DFT results

Q: What does PBEsol give for a neutral Te-on-S antisite (TeS) in Cd4SSeTe2 (space group Pm) (32 atoms per supercell, pure elements as reference)?
A: The ΔEf is 0.35 eV.

Q: What does PET-MAD-S 1.6 (machine-learned potential) give for a neutral Ge vacancy defect (VGe) (site 2 of 3) in ordered Ge0.875Si0.125 (space group R3) (32-atom supercell, Ge-rich conditions)?
A: The ΔEf is 1.45 eV.

Q: What does PBE give for a neutral Cu interstitial (Cu_i) in NbTaO5 (space group Pmm2) (28 atoms per supercell, pure elements as reference)?
A: The ΔEf is 1.76 eV.

Task: estimate the PBEsol result for a neutral As-on-Sb antisite (site 2 of 4) in In3Al3As2Sb4 (space group P3m1) (48-atom cell, from the pure elements).
Answer: ΔEf -0.32 eV

Task: estimate the PBEsol result for a neutral Sc interstitial in half-Heusler ScNiSb (space group F-43m) (24-atom cell, from the pure elements) (remark: doubtful).
Answer: ΔEf 2.38 eV

Task: estimate the PET-OMat-S (machine-learned potential) result for a neutral Sr vacancy defect (VSr) in cubic strontium titanium oxide (35 atoms per supercell, pure elements as reference).
Answer: ΔEf 8.12 eV

Q: What does r2SCAN+rVV10 give for a neutral Cr interstitial in CrSiTe3 (space group R-3) (30-atom cell, from the pure elements) (remark: doubtful: it includes the strain energy of another functional's geometry)?
A: The ΔEf is 0.52 eV.

Q: What does LDA give for a neutral Te vacancy defect (VTe) (site 2 of 2) in Ga2Tl2SeTe3 (space group Fmm2) (32 atoms per supercell, pure elements as reference) (remark: doubtful: it includes the strain energy of another functional's geometry)?
A: The ΔEf is 2.01 eV.

Q: What does PBEsol give for a neutral In-on-Sb antisite (InSb) (site 1 of 2) in In4PAsSb2 (space group R3m) (32 atoms per supercell, pure elements as reference)?
A: The ΔEf is 0.96 eV.

Q: What does PBEsol give for a neutral Si vacancy defect (VSi) (site 2 of 5) in ordered Ge0.5Si2.5N4 (space group Pm) (28 atoms per supercell, pure elements as reference) (remark: doubtful: it includes the strain energy of another functional's geometry)?
A: The ΔEf is 11.72 eV.

Task: estimate the PBE result for a neutral Sr-on-Ba antisite (SrBa) in TiHfSrBaO6 (space group F-43m) (40 atoms per supercell, pure elements as reference).
Answer: ΔEf -0.07 eV

Q: What does PBEsol give for a neutral F interstitial (F_i) in ordered Ge0.5Si0.5O2 (space group P2_1) (24 atoms per supercell, pure elements as reference)?
A: The ΔEf is 0.32 eV.